Calculated properties

Ti4C3N (space group Pm-3m, No. 221) (uniaxially strained by -1.5% along [001]) was studied in GFN1-xTB (tight binding), where its wavenumber of the lowest-lying optical phonon at the Brillouin zone centre (negative if imaginary) equals 222.0 cm^-1.
ordered CdS0.5Te0.5 (space group P3m1, No. 156) (+1% equibiaxial strain in (0001)) was studied in DFT (LDA), where its wavenumber of the lowest-lying optical phonon at the Brillouin zone centre (negative if imaginary) equals 31.58 cm^-1.
Ga3Zn (space group Pm-3m, No. 221) was studied in DFT (PBEsol), where its wavenumber of the lowest-lying optical phonon at the Brillouin zone centre (negative if imaginary) equals 75.60 cm^-1.
Within DFT (PBE), a sheet of MoS2 (strained +1.5% along both in-plane axes) is found to have a wavenumber of the lowest-lying optical phonon at the Brillouin zone centre (negative if imaginary) of 271.9 cm^-1.
Sb2RuFeO6 (space group R3) was studied in PET-OMat-S (machine-learned potential), where its wavenumber of the lowest-lying optical phonon at the Brillouin zone centre (negative if imaginary) equals 79.33 cm^-1.
Within DFT (PBEsol), FePt2Ni (space group P4/mmm, No. 123) is found to have a wavenumber of the lowest-lying optical phonon at the Brillouin zone centre (negative if imaginary) of 103.0 cm^-1.
Pb2OSe (space group P-4m2) was studied in DFT (LDA), where its wavenumber of the lowest-lying optical phonon at the Brillouin zone centre (negative if imaginary) equals -163.0 cm^-1.
WC-type NbN (space group P-6m2) (+1% biaxial strain in the (0001) plane) was studied in DFT (r2SCAN), where its wavenumber of the lowest-lying optical phonon at the Brillouin zone centre (negative if imaginary) equals 506.2 cm^-1.
Cu2AuAl (space group Fm-3m) (at 7.5 GPa) was studied in PET-OMat-S (machine-learned potential), where its wavenumber of the lowest-lying optical phonon at the Brillouin zone centre (negative if imaginary) equals 166.1 cm^-1.
Within vdW-DF-cx, wurtzite MgTe (space group P63mc) is found to have a wavenumber of the lowest-lying optical phonon at the Brillouin zone centre (negative if imaginary) of 35.44 cm^-1.
Within MACE-MPA-0 (machine-learned potential), Sr2HfSnO6 (space group I4/m, No. 87) is found to have a wavenumber of the lowest-lying optical phonon at the Brillouin zone centre (negative if imaginary) of -75.24 cm^-1.
Within PBE+D3, a sheet of BiTeCl (+1.6% uniaxial strain along a shortest lattice vector) is found to have a wavenumber of the lowest-lying optical phonon at the Brillouin zone centre (negative if imaginary) of 93.85 cm^-1.
NbSnS4 (space group P-3m1) was studied in PBE+D3(BJ), where its wavenumber of the lowest-lying optical phonon at the Brillouin zone centre (negative if imaginary) equals 35.01 cm^-1.
InGaO3 (space group R-3, No. 148) (+2% equibiaxial strain in (0001)) was studied in SevenNet-l3i5+D3(BJ) (machine-learned potential), where its wavenumber of the lowest-lying optical phonon at the Brillouin zone centre (negative if imaginary) equals 127.2 cm^-1.
ordered Mg0.5Zn0.5O (space group P3m1, No. 156) (uniaxially strained by +1.5% along [0001]) was studied in DFT (PBEsol), where its wavenumber of the lowest-lying optical phonon at the Brillouin zone centre (negative if imaginary) equals 129.1 cm^-1 and its ⟨ε∞⟩ equals 3.807.
Within PET-OMAD-S+D3(BJ) (machine-learned potential), Cd2SeTe (space group P-4m2) (-2.4% biaxial strain in the (001) plane) is found to have a wavenumber of the lowest-lying optical phonon at the Brillouin zone centre (negative if imaginary) of 26.70 cm^-1.
Within GFN1-xTB (tight binding), GaN (under +1.5% shear between [1-100] and [0001]) is found to have a wavenumber of the lowest-lying optical phonon at the Brillouin zone centre (negative if imaginary) of 97.03 cm^-1.
Within MACE-MPA-0 (machine-learned potential), Ni3Pd (space group Fm-3m) is found to have a wavenumber of the lowest-lying optical phonon at the Brillouin zone centre (negative if imaginary) of 157.1 cm^-1.
Al3As2Sb (space group P3m1, No. 156) was studied in DFT (PBEsol), where its wavenumber of the lowest-lying optical phonon at the Brillouin zone centre (negative if imaginary) equals 50.64 cm^-1.
Within DFT (PBEsol), AlNbO4 (space group Pbcn, No. 60) (-1.2% equibiaxial strain in (001)) is found to have a wavenumber of the lowest-lying optical phonon at the Brillouin zone centre (negative if imaginary) of 96.84 cm^-1, a ⟨ε∞⟩ of 5.516 and an orientationally averaged refractive index in the long-wavelength limit of 2.349.
Within DFT (PBE), Li5As (space group R32, No. 155) is found to have a wavenumber of the lowest-lying optical phonon at the Brillouin zone centre (negative if imaginary) of 130.7 cm^-1.
In3PAsSb (space group P3m1) was studied in DFT (PBEsol), where its wavenumber of the lowest-lying optical phonon at the Brillouin zone centre (negative if imaginary) equals 28.24 cm^-1.
geikielite (MgTiO3) (space group R-3, No. 148) was studied in PET-MAD-S 1.6 (machine-learned potential), where its wavenumber of the lowest-lying optical phonon at the Brillouin zone centre (negative if imaginary) equals 227.8 cm^-1.
Within DFT (r2SCAN), hexagonal WSi2 (space group P6222) is found to have a wavenumber of the lowest-lying optical phonon at the Brillouin zone centre (negative if imaginary) of 161.5 cm^-1.
Within PET-OMAD-S+D3(BJ) (machine-learned potential), ordered InSe0.5S0.5 (space group P3m1, No. 156) (at 6 GPa) is found to have a wavenumber of the lowest-lying optical phonon at the Brillouin zone centre (negative if imaginary) of 24.92 cm^-1.
ordered Sn0.5Ge0.4Si0.1 (space group Cm, No. 8) was studied in GFN1-xTB (tight binding), where its wavenumber of the lowest-lying optical phonon at the Brillouin zone centre (negative if imaginary) equals 16.86 cm^-1.
SrPbTiSnSe6 (space group F-43m, No. 216) was studied in MACE-MPA-0 (machine-learned potential), where its wavenumber of the lowest-lying optical phonon at the Brillouin zone centre (negative if imaginary) equals -100.4 cm^-1.
Within MACE-MPA-0 (machine-learned potential), HfSi5N8 (space group Pm, No. 6) is found to have a wavenumber of the lowest-lying optical phonon at the Brillouin zone centre (negative if imaginary) of 74.30 cm^-1.
Within DFT (PBE), a sheet of CaCdCl4 (+3% uniaxial strain in its plane, at right angles to a shortest lattice vector, other dimensions held) is found to have a wavenumber of the lowest-lying optical phonon at the Brillouin zone centre (negative if imaginary) of 55.19 cm^-1.
Within PET-OMat-S (machine-learned potential), Ru3Cu (space group P-6m2, No. 187) is found to have a wavenumber of the lowest-lying optical phonon at the Brillouin zone centre (negative if imaginary) of 107.4 cm^-1.
Within DFT (PBEsol), In2NAs (space group R3m, No. 160) is found to have a wavenumber of the lowest-lying optical phonon at the Brillouin zone centre (negative if imaginary) of 46.46 cm^-1.
Within GFN1-xTB (tight binding), SnGeSi4 (space group P3m1, No. 156) (+1.5% uniaxial deformation along [1-100], cell otherwise fixed) is found to have a wavenumber of the lowest-lying optical phonon at the Brillouin zone centre (negative if imaginary) of 44.03 cm^-1.